DFT results

Compound	Case	Method	Remark	Result
reaction H2* → 2 H* on Al/Rh-terminated RhAl(110) precovered with 3.0 N(CH3)2 per nm²	1.01 nm² cell	rev-vdW-DF2	-	d(H–H) at the saddle point for the bond being cleaved 1.16 Å; rigid-slab imaginary frequency at the first-order saddle point, given as a positive number 712 cm⁻¹; transition-state net Bader charge of the adsorbate -0.12 e
the reaction H2* → 2 H* on Rh(111) precovered with 11.9 F per nm²	1.01 nm² cell	rev-vdW-DF2	the saddle has no imaginary mode on a rigid slab; the saddle is mainly another motion than the bond's breaking	d(H–H) at the saddle point for the bond being cleaved 1.89 Å; transition-state net Bader charge of the adsorbate 0.09 e; change in forward activation energy on including zero-point energy -0.08 eV
surface step H2* → 2 H* over mixed Al/Sc-terminated Al3Sc(111) carrying 6.0 I per nm²	1.16 nm² cell	rev-vdW-DF2	-	d(H–H) at the saddle point for the bond being cleaved 1.01 Å; rigid-slab imaginary frequency at the first-order saddle point, given as a positive number 767 cm⁻¹; transition-state net Bader charge of the adsorbate -0.63 e; change in forward activation energy on including zero-point energy -0.01 eV
dissociation step H2(a) → 2 H(a) over Ir(111) with a Cp ligand density of 2.5 nm⁻²	1.61 nm² cell	rev-vdW-DF2	the saddle is mainly another motion than the bond's breaking	d(H–H) at the saddle point for the bond being cleaved 0.78 Å; rigid-slab imaginary frequency at the first-order saddle point, given as a positive number 397 cm⁻¹; transition-state net Bader charge of the adsorbate 0.00 e; change in forward activation energy on including zero-point energy 0.00 eV